{"compound": "a-InGaZnO4 obtained at a quenching rate of 3 K ps⁻¹", "system": "O atom (bonded to 1 Ga and 3 Zn at 1.85 to 2.09 Å), non-defective cell, melt-quench realization 4", "method": "HSE06 on r2SCAN geometries", "remark": "such values missed their lab check; a learned potential made the glass", "nuclear quadrupole coupling constant C_Q of ¹⁷O [MHz]": -3.24}